1. NbPd, film, in (101) orientation,, about 9 Å thick ({111} on the underlying cubic axes), with Mn for the outermost Nb: PBEsol+SOC work function 4.31 eV
2. V2Se [P4/nmm, #129]: DFT (LDA) near-Fermi-level density of states (DOS, window half-width ≈ 0.2 eV) 0.850 states/eV per atom
3. NiTi [Pnma, #62], (010) face, 8.1 Å film: r2SCAN+rVV10 work function 4.50 eV
4. Hf2MoGa5 [I4/mmm, #139], neutral N interstitial defect, 32-atom cell: hybrid DFT (HSE06) near-Fermi-level density of states (DOS, window half-width ≈ 0.4 eV) 0.367 states/eV per atom
5. TaMo2CN2 [P-6m2]: GAM (remark: doubtful: it includes the strain energy of another functional's geometry) E_f 0.02 eV/atom
6. AgCuTl2Cl6 [I4/mmm], (100) surface, 6.9 Å film: DFT-PBEsol ionization energy 6.43 eV
7. PtIn [Pm-3m, #221]: r2SCAN-L near-Fermi-level density of states (DOS, window half-width ≈ 0.4 eV) 0.366 states/eV per atom
8. Hf5ZrMnZn5 [Imm2, #44]: DFT-PBEsol E_f -0.23 eV/atom
9. Sn2GeS2Se4, Bi substituting for Sn in a sheet, 25% Bi: MS2 (remark: doubtful) total spin magnetic moment of the cell 0.333 Bohr magnetons, largest on-site spin moment 0.043 Bohr magnetons
10. ZrSn3Se8 [P-1, #2], substitutional I impurity at the Se site (site 1 of 4), 1 in 16: PET-OMat-S (machine-learned potential) (remark: doubtful: it includes the strain energy of another functional's geometry) substitution energy E_sub -0.35 eV
11. ZrCuSn [P63mc, #186]: DFT (r2SCAN) near-Fermi-level density of states (DOS, window half-width ≈ 0.2 eV) 0.414 states/eV per atom
12. NbNiAs [Pnma]: r2SCAN+rVV10 atomic volume 14.0 Å^3/atom
13. Bi [P63/mmc], (11-20) surface, 10.7 Å film: hybrid DFT (HSE06) (remark: doubtful: it includes the strain energy of another functional's geometry) E_surf 0.17 J/m²; vs expt.: Bi (phase not stated): mean surface energy 0.55 J/m² (523 K, approximate value)
14. Ti2NbAl5 [I4/mmm, #139], (100) face, 9.8 Å film: hybrid DFT (HSE06) computed electronic band gap 0.00 eV
15. Sc4PdCu2Ga [R-3m, #166], (10-10) face, 6.6 Å film: DFT (r2SCAN) mean nearest-neighbour distance 2.696 angstrom, film thickness (nucleus to nucleus) 5.348 angstrom, shortest interatomic distance d_min 2.536 angstrom
16. Ti6Rh7Al16 [Fm-3m, #225], substitutional Co impurity at the Rh site (site 1 of 2), 1 in 7: DFT (LDA) near-Fermi-level density of states (DOS, window half-width ≈ 0.4 eV) 0.562 states/eV per atom
17. Ca2NiSn2 [C2/m, #12], substitutional As impurity at the Sn site (9-fold site), 1 in 12: r2SCAN+rVV10 near-Fermi-level density of states (DOS, window half-width ≈ 0.4 eV) 0.471 states/eV per atom
18. FeGa3 [P42/mnm], Be substituting for Ga (2-fold site), 1 in 24: DFT-PBEsol a 6.148 angstrom, unit cell dimension c 6.435 angstrom, mean dopant-site bond length (CN = 2) 2.274 angstrom, per-atom volume change ΔV/V_0 -1.291 %
19. NbNiCuAl [F-43m, #216], neutral Al-on-Nb antisite, 32-atom cell, from the pure elements: DFT (r2SCAN) E_form -0.74 eV
20. Fe5Ir [Cmmm, #65], (010) face, 13.0 Å film: DFT-PBEsol near-Fermi-level density of states (DOS, window half-width ≈ 0.2 eV) 1.182 states/eV per atom, spin polarization near the Fermi level -19.19 %, largest on-site spin moment 2.995 Bohr magnetons
21. WMo2Al [Fm-3m, #225], neutral Al-on-Mo antisite, 32-atom cell: TPSS near-Fermi-level density of states (DOS, window half-width ≈ 0.4 eV) 0.855 states/eV per atom
22. V3Ni [Pm-3n], Sb substituting for Ni, 1 in 8: DFT (r2SCAN) a 4.675 angstrom, mean dopant-site bond length (CN = 12) 2.683 angstrom, per-atom volume change ΔV/V_0 2.553 %
23. Ba2LaCo2TaO8 [P4/mmm]: optB86b-vdW near-Fermi-level density of states (DOS, window half-width ≈ 0.4 eV) 0.450 states/eV per atom, spin polarization near the Fermi level -71.94 %, largest on-site spin moment 2.050 Bohr magnetons
24. TiAgAl2 [I-4m2, #119]: DFT-PBEsol elastic tensor component C13 81.85 GPa, elastic tensor component C33 166.0 GPa, elastic tensor component C44 51.54 GPa, VRH Poisson's ratio 0.296, speed of sound (longitudinal, polycrystalline) 5.825 km/s, shear sound speed (polycrystalline) 3.135 km/s